First-principles data

compound, space group, theory, density-of-states mass of the electrons in HSE06 [mₑ], "electron mass in HSE06, in the lightest direction [mₑ]", "least vertical distance from the electrons' band to the next, near its edge, in HSE06 [eV]", assured density-of-states mass of the electrons in HSE06 [mₑ]
Cu3K3P2, "R-3m, no. 166", "a calculation of masses (PBEsol's bands fitted to HSE06's, without spin-orbit coupling)", 1.08, 0.38, 0.62, 1.08